DFT results

When Si substituting for O (6-fold site) in orthorhombic potassium metaniobate (1-in-18 replacement) is calculated with DFT (r2SCAN), the net spin moment of the cell is 2 μB.
We ran DD-RSH-CAM on Ge substituting for Cu in chalcopyrite CuBS$_2$ (1-in-8 replacement) (remark: doubtful) and found that its net spin moment of the cell is 0.500 μB and its largest spin moment on one atom is 0.109 μB.
We ran r²SCAN+D3(BJ) on S substituting for Cl in Fr$_2$ScAgCl$_6$ (I4/mmm) (1-in-18 replacement) and found that its net spin moment of the cell is 1 μB and its largest spin moment on one atom is 0.617 μB.
We ran r²SCAN+rVV10 on Mn substituting for Ga (site 1 of 3) in Ga$_7$Te$_{10}$ (R32) (1-in-14 replacement) (remark: doubtful: the moment doesn't fit the electron count, so bands are partly filled on this k-mesh) and found that its net spin moment of the cell is 4.25 μB and its largest spin moment on one atom is 4.296 μB.
When Tl substituting for Sn in RbSnCl3 (R-3) (25% Tl) is calculated with DFT-PBEsol, the net spin moment of the cell is 1 μB and the largest spin moment on one atom is 0.280 μB.
We ran HISS on Ir substituting for Fe (site 1 of 2) in Fe$_3$O$_4$ (triiron tetraoxide) (Cmcm) (1-in-18 replacement) (remark: not the ground state; doubtful: the cells may differ in a second way, such as a distortion that only some of them made, so their differences needn't come from the stated change) and found that its net spin moment of the cell is 77 μB and its largest spin moment on one atom is 4.212 μB.
When a neutral P vacancy in BaCuPS4 (I-4) (28-atom cell) is calculated with r²SCAN+rVV10, the net spin moment of the cell is 1 μB and the largest spin moment on one atom is 0.222 μB.
When vanadium substituting for Cr in ScAgH$_4$Cr$_2$O$_{10}$ (P-1) (1-in-6 replacement) is calculated with r²SCAN+rVV10, the net spin moment of the cell is 1 μB and the largest spin moment on one atom is 0.456 μB.
When As substituting for Se in ScAuSnS2Se (Cmcm) (1 in 6) is calculated with r²SCAN+D3(BJ)-ATM (remark: doubtful), the net spin moment of the cell is 0.250 μB and the largest spin moment on one atom is 0.052 μB.
We ran DSH on Re substituting for Zn (site 2 of 2) in 4H-zinc monosulfide (1-in-16 replacement) (remark: doubtful) and found that its net spin moment of the cell is 0.500 μB and its largest spin moment on one atom is 0.383 μB.
We ran DFT (r2SCAN) on N substituting for O (site 2 of 2) in Mn3B2O6 (Pnnm) (1 in 24) (remark: not the ground state) and found that its net spin moment of the cell is 59 μB and its largest spin moment on one atom is 4.408 μB.
When Ga substituting for Ru in Ba2LaRuO6 (R-3) (1 in 4) is calculated with MS0 (remark: not the ground state), the net spin moment of the cell is 7 μB and the largest spin moment on one atom is 1.816 μB.
When In substituting for Pb in Pb$_2$Bi$_2$Se$_5$ (P-3m1) (1-in-8 replacement) is calculated with vdW-DF-cx (remark: doubtful), the net spin moment of the cell is 0.386 μB and the largest spin moment on one atom is 0.085 μB.
When Hg substituting for In in Sc$_4$InAlN$_6$ (P3m1) (1-in-4 replacement) is calculated with hybrid DFT (HSE06) (remark: doubtful), the net spin moment of the cell is 0.000 μB and the largest spin moment on one atom is 0.002 μB.
When S substituting for P (next to 3 Al and 1 Ga) in GaAl$_2$PSb$_2$ (P3m1) (1-in-6 replacement) is calculated with CAM-B3LYP (remark: doubtful), the net spin moment of the cell is 0.500 μB and the largest spin moment on one atom is 0.028 μB.
When Nb substituting for Si in Si2N2O (Cmc21) (1 in 16) is calculated with MS1, the net spin moment of the cell is 1 μB.